Calculated properties

| formula | case | functional | remark | result |
|---|---|---|---|---|
| La in place of Hf at the 180° domain wall on (010) in polar orthorhombic (Pca21) Hf0.5Zr0.5O2 | with the tetragonal pattern kept and the polar layers in register, cations ordered in planes that alternate along c, at -2% biaxial strain across the polar axis, charge -1, defect at (0, 0, 0) of the non-polar parent's cell, one defect per 53 Å² of wall | r2SCAN on r2SCAN+rVV10 geometries | not checked against measurements; the periodic cell distorts the wall's potential step; uncorrected for its images' field, which can attract the wall | energy difference between the two domains (absolute value) 0.017 eV |
| low-cristobalite SiO2(101) with 4.9 single silanol groups per square nanometre | reaction O-H* + SiMe3Cl + NH3 → O-SiMe3* + NH3·HCl (first ligand exchange), 1.63 nm² slab cell | ωB97M-V//r2SCAN+rVV10 | r2SCAN+rVV10 missed its lab check on barriers; a higher saddle may lie on the way; the saddle covers only a later part of the step | activation energy from the start of the reaction path 1.06 eV; saddle-point energy relative to the separated reactants -0.49 eV; reverse activation energy from the adsorbed products 1.18 eV |